First-principles data

1. Sc3Zn2Al4 in C2/m: r2SCAN volume 17.9 Å³ per atom
2. Ba2Mg7H18 in P-1: r2SCAN volume 11.4 Å³ per atom